According to DFT-HSE06, ordered Cs₀.₅Li₀.₅F (C2/c, No. 15) has a heat of formation of -2.90 eV per atom. At the r2SCAN+rVV10 level, BaPb₂PF₁₁ (P1̄, No. 2) shows a heat of formation of -3.08 eV per atom. According to r2SCAN+rVV10, BaTiS3 (Cc) has a heat of formation of -1.98 eV per atom. According to DFT-HSE06, NaZn(SO4)F (C2/c) has a heat of formation of -1.87 eV per atom. According to DFT-r2SCAN, cubic RhLiO₂ has a heat of formation of -1.42 eV per atom. According to DFT-r2SCAN, Ni₃GeP₂ (Cc, No. 9) (spin-unpolarized) has a heat of formation of -0.41 eV per atom. At the r2SCAN+rVV10 level, Pa3Rh3Sb4 (I-43d) shows a heat of formation of -0.94 eV per atom. According to DFT-PBE, Nb₃Te₄ (P6₃/m, No. 176) has a heat of formation of -0.47 eV per atom. According to r2SCAN+U, scheelite strontium tungstate has a heat of formation of -2.83 eV per atom. Measurements on SrWO4 (I41/a) find a formation enthalpy of -1639.7 kJ/mol (tetragonal, 298 K). At the r2SCAN+rVV10 level, ilmenite-type potassium metaantimonate shows a heat of formation of -1.83 eV per atom. According to r2SCAN+rVV10, CaLaPBr2 (P21/m) (no spin) has a heat of formation of -2.04 eV per atom. According to DFT-r2SCAN, SnGe2Si (I-42d) has a heat of formation of 0.04 eV per atom. According to DFT-r2SCAN, Fe₃La₄O₁₂ (P1̄, No. 2) has a heat of formation of -2.72 eV per atom. At the DFT-PBE level, CsBrO3 (R3m) shows a heat of formation of -0.64 eV per atom. As measured, it has a formation enthalpy of -374.5 kJ/mol (single crystal, 298 K). At the DFT-r2SCAN level, AlCuPt₂ (P4/mmm, No. 123) shows a heat of formation of -0.72 eV per atom. According to DFT-PBE, AlGa₃Zr (P4/mmm, No. 123) has a heat of formation of -0.36 eV per atom. According to r2SCAN+D4, diborane (B₂H₆) (C2/m, No. 12) has a heat of formation of -0.04 eV per atom. At the r2SCAN+U level, Fe₃KO₅ (C2/m, No. 12) shows a heat of formation of -1.73 eV per atom. At the r2SCAN+rVV10 level, hafnium tetrafluoride (HfF₄) (I4/mmm, No. 139) shows a heat of formation of -3.97 eV per atom. In the lab, HfF4 (monoclinic, C2/c) shows a formation enthalpy of -461.4 kcal/mol (298 K). According to DFT-PBE, Fe₂KP₂ (I4/mmm, No. 139) has a heat of formation of -0.54 eV per atom. At the DFT-r2SCAN level, CoZr₄P (I422, No. 97) shows a heat of formation of -0.69 eV per atom. At the DFT-r2SCAN level, SnGa₃Au₂ (Pn3̄m, No. 224) shows a heat of formation of -0.15 eV per atom. According to DFT-r2SCAN, MoHfSi (P6̄2m, No. 189) has a heat of formation of -0.66 eV per atom. At the DFT-HSE06 level, Cu₂BaO₂ (I4₁/amd, No. 141) shows a heat of formation of -1.42 eV per atom.